Calculated properties

* H_Si defect 0.5 Å beneath the Si/Ti-terminated (131) surface of C54 TiSi₂, axes a < b < c, H sits at the side of the vacancy, whose formation is included: BEEF-vdW on rescaled rev-vdW-DF2 geometries (remark: the same calculation in rev-vdW-DF2 missed its lab check on pure metals) substitution energy (H taken from gaseous ½ H2, Si returned to solid Si) 1.34 eV, segregation energy (from the like site 4.6 Å deep, negative if this site is favored) -1.02 eV